When NdCoGa [Pnma] is calculated with r2SCAN (remark: 4f moments left out), the largest atomic moment is 1.54 μB, the magnetisation is 0.00 T, the size of the spin polarisation at Fermi level is 0.00 % and the lead of parallel spins over the best other order is -56 meV per magnetic atom.
When Zr2TcAl3 [P63/mmc] is calculated with r2SCAN, the energy of formation is -0.61 eV/atom.
When L10 TiGa [P4/mmm] is calculated with r2SCAN, the net moment is 0.00 μB/atom.
We ran HSE06 on Ag₂In₂SeTe₃ [C2] and found that its computed band gap is 0.95 eV.
We ran r2SCAN+rVV10 on TlGa2(BO3)3 [P-3c1] and found that its energy of formation is -2.18 eV/atom.
We ran r2SCAN on the (011) face of O₆Ti₂Zr [P1] and found that its surface energy is 1.19 J/m2.
We ran a hydrogen-like model (on r2SCAN's band mass) on Al on Mg's site in Mg2ZnO3 [P-3m1] (remark: a hydrogen-like estimate) and found that its defect's deepest level by HSE06, from the nearer band edge is 0.03 eV and its Al's donor level below the conduction-band bottom, by HSE06 is 0.03 eV.
We ran r2SCAN on the (130) face of GaOZr₃ [Cmcm] and found that its adsorption energy of F by r2SCAN is -2.96 eV.